DFT results

- ordered InBr0.75Cl0.25 [No. 8]: SevenNet-l3i5 (machine-learned potential) shear modulus (Hill average) 3.41 GPa, Young's modulus (Hill average) 8.81 GPa, highest zone-centre vibration of the computed cell 115.3 cm⁻¹, energy of mixing from InCl and InBr in the Cmcm structure 1.063 meV/atom, Poisson's ratio (Hill average) 0.293, longitudinal speed of sound in a polycrystal 1.608 km/s
- ordered Mg0.25Hg0.25Zn0.5S [No. 121]: DFT (PBEsol) elastic Debye temperature 271.6 K
- CdCs3H5 [No. 140]: mBEEF calculated band gap 3.5 eV
- Pt5Co [No. 189]: DFT (r2SCAN) (remark: doubtful: the result may have an error that comes from the set-up or the analysis) lowest optical phonon at the zone centre (negative if imaginary) -139.6 cm⁻¹
- CuPF6 (cuprous hexafluorophosphate) [No. 225]: DFT (r2SCAN) mean electron mass 0.56 electron masses
- InAuS2 [No. 115]: PET-OMAD-S (machine-learned potential) volume 24 Å³ per atom
- ordered Hf0.5Zr0.5TaSi [No. 107]: r2SCAN+SOC energy of formation -0.7 eV per atom
- B2NP [No. 115], at 2 GPa: TPSSh calculated band gap 1.1 eV
- AuPbBi [F-43m], on the lattice of AuSnBi: rev-vdW-DF2 calculated band gap 0.0 eV
- HgSnSrO2Br2 [No. 8]: DFT (PBEsol) lowest optical phonon at the zone centre (negative if imaginary) 56.74 cm⁻¹, mean electronic relative permittivity 5.278, long-wavelength refractive index (mean over directions) 2.297
- Zn6STe5 [No. 21]: DFT (r2SCAN) density 5.466 g/cm³, mean distance to the nearest neighbour 2.532 Å, lattice constant a 6.000 Å, lattice constant b 17.94 Å, lattice constant c 5.996 Å, mean distance from the Zn site to its 4 nearest neighbours 2.598 Å
- ordered CdS0.5Te0.5 [No. 160]: LC-ωPBE calculated smallest direct gap 5.355 eV